Simulation summary

Within SevenNet-0 (machine-learned potential), Pb2OTe in No. 166 is found to have a single-crystal elastic constant C11 of 57.18 GPa, a single-crystal elastic constant C12 of 72.42 GPa, a single-crystal elastic constant C13 of 44.04 GPa, a single-crystal elastic constant C33 of 74.09 GPa and a single-crystal elastic constant C44 of 26.20 GPa.

Within PBE, ordered Sc0.5In0.5N in No. 166 (under biaxial strain of +3% in the (10-10) plane, other dimensions fixed) is found to have an energy relative to the unstrained structure of 27.62 meV/atom and a mean in-plane stress σ_∥ (positive = tensile) of 11.07 GPa.

VZrN2Cl in No. 22 was studied in vdW-DF-C09 (remark: doubtful), where its near-Fermi-level density of states (DOS, window half-width ≈ 0.4 eV) equals 0.474 states/eV per atom.

the scandium lead niobium oxide ScPb2NbO6 in No. 38 (ε_biax = -2% in the (001) plane) was studied in PBEsol, where its a equals 7.872 Å, its cell length b equals 5.678 Å, its c-axis length equals 5.994 Å, its ρ_calc equals 8.035 g/cm3, its mean nearest-neighbour distance equals 2.026 Å and its longest Pb bond length in the first coordination shell equals 2.439 Å.